Simulation summary

Crystal, Space group, Method, E_form [eV/atom]
Ti3ZrHf2N6, C2/m, HSE06, -1.77